| crystal | case | functional | ¹¹B isotropic HFCC [MHz] | dipolar hyperfine coupling T of ¹¹B (A∥ = a_iso + 2T) [MHz] | ¹¹B quadrupolar coupling constant CQ [MHz] | atomic spin population (Voronoi partitioning) [electrons] |
|---|---|---|---|---|---|---|
| cubic BN | Vac_B-Si_B associate, charge +1, spin 3/2, about Cs symmetry, nucleus: B with 4 N at 1.53 to 1.58 Å, 3.09 Å from the atom with the most spin, mean of 2 alike | DD-PBE0 on HSE06 geometries | -6.48 | 1.04 | 0.29 | -0.006 |